When neutral antisite aluminum on the arsenic sublattice (AlAs) (site 2 of 2) in GaAl2N2As (P1) (periodic cell with 24 atoms) is calculated with optB88-vdW, the density of states within about 0.4 eV of the Fermi level is 0.116 states/eV per atom.
We ran r2SCAN on Y2TeS (R3m) and found that its volume is 25.0 Å³/atom.
We ran TM on a neutral palladium interstitial (Pd_{i}) in Pd2AuSe3 (P-3m1) (pure-element reservoirs, 36-atom supercell) (remark: doubtful: it includes the strain energy of another functional's geometry) and found that its defect formation energy is -0.17 eV.
When the (110) face of Y2AuZn (Fm-3m) (t_film = 10.0 Å) is calculated with PBEsol, the work function is 3.48 eV.